Calculated properties

Cs2NiO3 in No. 12 / r2SCAN+rVV10 / ΔHf: -1.30 eV/atom
PtTeCl in No. 2 / hybrid DFT (HSE06) / computed VBM–CBM gap: 1.05 eV